Calculated properties

According to HSE06 ΔSCF on r2SCAN+rVV10 geometries, a C atom (in C3H6O2; bonded to 2 H and 2 C) of reacted EtCOOH (turned into C4H9O2 (with CH3 from the slab, on Si)) on amorphous SiO2 with 2.1 OSiMe3 and 2.1 OH per nm² (coverage 0.69 per nm²) (remark: its lab check passed, but had no case like this; one small patch, and a learned potential made the glass; the surface is metastable, as it has a lower form; other products may be lower) has a C 1s binding energy (referenced to the vacuum level of the adsorbate-free surface, calibrated to one measured line) of 289.61 eV.
According to PBEsol ΔSCF on r2SCAN+rVV10 geometries, a C atom (bonded to 3 F and C; one of 2 alike) of intact adsorbed hexafluoroacetylacetone (enol) on Mo(110), with half a layer of O in threefold hollows (2×1) (coverage 0.89 per nm²) (remark: not checked against measurements; at best metastable, as a reacted form is lower) has a core-level C 1s binding-energy shift (relative to C bonded to 3 F and C in gaseous Hhfac, a mean over 2 such atoms, after adding the adsorbate-free surface's work function) of -2.08 eV.